ordered Sc0.25In0.75N [P-43m, no. 215] by SCAN+rVV10 => energy of mixing from InN and ScN in the F-43m structure 6.610 meV/atom